## CdTe:Cl (F-43m, N_Cl = 2.3×10²⁰ cm⁻³, 1.56% of Te sites), periodic array of neutral dopants, at the undoped r2SCAN+rVV10 lattice, no spin-orbit coupling
r2SCAN results
remark: the same calculation in HSE06 missed its lab check
Fermi level with the valence band maximum set to zero: 1.876 eV
blue shift of the absorption edge: 0.741 eV
electron optical effective mass: 0.291 m_e
ωp (unscreened): 1.03 eV

## aqueous reaction SiF3-N(SiH3)2 + F⁻ (Si–N cleavage, SiN_x cluster model), no further explicit waters, etchant at 1 mol/L, associative path
ωB97M-V/C-PCM//B3LYP-D4 results
remark: this method missed its lab check; the change with temperature is unreliable; rough, as its top isn't a saddle; with so few waters the barrier may be far off; ωB97M-V's Si-N barriers are far below those from measured etch rates
log10 of the reaction rate per bond in 1/s from the Eyring equation at 80 °C with 1 M etchant: -11.3